First-principles data

| compound | symmetry | system | method | remark | formation enthalpy [eV per atom] |
|---|---|---|---|---|---|
| LaYAl2O6 | P-3m1 | - | MACE-MPA-0 (machine-learned potential) | - | -3.29 |
| Cu$_{2}$ZnGeTe$_{4}$ | #40 | - | SCAN+rVV10 | doubtful: it includes the strain energy of another functional's geometry | -0.11 |
| Mo$_{2}$Ni | #140 | - | mBEEF | doubtful: it includes the strain energy of another functional's geometry | 0.10 |
| double perovskite Ba$_{2}$ZnMoO$_{6}$ | - | - | DFT-PBEsol | - | -2.41 |
| Mo$_{5}$Sn | #65 | - | DFT-PBEsol | - | 0.14 |
| CsAu$_{2}$As | #63 | - | PET-MAD-S 1.6+D3(BJ) (machine-learned potential) | - | -0.41 |
| Ta$_{2}$Mn$_{3}$Al | #65 | - | RPA@PBEsol | doubtful: it includes the strain energy of another functional's geometry | -0.24 |
| Ta$_{2}$IrNi$_{8}$ | #12 | - | DFT-HSE06 | doubtful: it includes the strain energy of another functional's geometry | -0.17 |
| InGa4As3Sb2 | Imm2 | - | DFT-r2SCAN | - | -0.31 |
| Mn3Pt | Pm-3m | - | RPA@PBEsol | not the ground state; doubtful: it includes the strain energy of another functional's geometry | -0.09 |
| ZnPb$_{4}$S$_{3}$Se$_{2}$ | #139 | - | DFT-PBEsol | - | -0.48 |
| Sn$_{2}$NbS$_{6}$ | - | free-standing 2D crystal | MS0 | - | -0.56 |
| Rb$_{2}$PbSe$_{2}$O$_{8}$ | #166 | - | SevenNet-l3i5 (machine-learned potential) | - | -1.20 |
| Gd$_{2}$NBi | #129 | - | DFT-HSE06 | doubtful: it includes the strain energy of another functional's geometry | -1.33 |
| WTiSi$_{2}$C$_{4}$ | #156 | P3m1 ordered phase, 30% dissimilar pairs | DFT-PBEsol | - | 0.07 |
| Cs$_{2}$MoBr$_{5}$I | #107 | - | DFT (LDA) | doubtful: it includes the strain energy of another functional's geometry | -1.63 |
| CdHg$_{4}$S$_{3}$Te$_{2}$ | #44 | - | WC | - | -0.31 |
| CsNiBr$_{3}$ | #194 | - | WC | doubtful: it includes the strain energy of another functional's geometry | -1.24 |
| BaSrSnO$_{4}$ | #36 | - | DFT-r2SCAN | - | -2.65 |
| Cs$_{2}$BiSbO$_{4}$ | #5 | - | r2SCAN+D3(BJ) | doubtful: it includes the strain energy of another functional's geometry | -1.57 |
| HfTiN$_{2}$H$_{2}$ | #99 | - | DFT-PBEsol | - | -0.91 |
| SnZn$_{4}$Se$_{5}$ | #139 | - | DFT-r2SCAN | - | -0.46 |
| In$_{5}$N$_{3}$PAs | #160 | - | DFT-r2SCAN | - | -0.03 |
| Zr$_{4}$Ti$_{2}$MoBi | #38 | - | vdW-DF | doubtful: it includes the strain energy of another functional's geometry | 0.00 |